Computed values

Within rev-vdW-DF2, NH2NH on Ru(0001) at an initial Cp coverage of 1.9 nm⁻² (1.59 nm² surface supercell) is found to have a net charge of the adsorbed species by Bader analysis of -0.32 e, a ΔΦ (after minus before adsorption) of -0.37 eV and a maximum harmonic vibrational wavenumber of the adsorbate of 3346 1/cm.